DFT results

At the r²SCAN+rVV10 level, the reaction Et2S → C4H9S* + H* (by C-H scission, with the H going to the surface's N; Et2S = diethyl sulfide) on clean TiN(100) (surface cell area 1.16 nm²) shows a QTAIM charge of the reacting Ti atom at the transition state of 1.87 e, a QTAIM charge of the reacting N atom at the transition state of -1.73 e, a QTAIM charge of the reacting C atom at the transition state of -0.33 e and a QTAIM charge of the reacting H atom at the transition state of 0.34 e.
At the r²SCAN+rVV10 level, the etch step Br2(g) → Br (on 1 O) + Br (on 1 Ti) (Br2 breaking its Br-Br bond) on clean (110) facet of rutile-structured TiO2 (1.15 nm² supercell) (remark: sensitive to the slab's thickness) shows a Bader atomic charge of the reacting titanium atom in the transition-state structure of 2.25 e and a Bader atomic charge of the reacting oxygen atom in the transition-state structure of -0.99 e.
According to r²SCAN+rVV10, the reaction Hf(NMe2)4 → Hf(NMe2)3* + NMe2* (Hf(NMe2)4 = tetrakis(dimethylamido)hafnium) at a full inhibitor layer of pyridine (bound by pyridine → C5H4N* + H*; 3.8 per nm²), less one molecule per cell, on bare TiSi2 (C54) (001) (surface cell area 1.57 nm²) (remark: an unconfirmed saddle; the inhibitors move aside, over an unknown barrier; the slab has a lower form) has a QTAIM charge of the reacting Ti atom at the transition state of 1.41 e, a QTAIM charge of the reacting Hf atom at the transition state of 2.36 e and a QTAIM charge of the reacting N atom at the transition state of -1.19 e.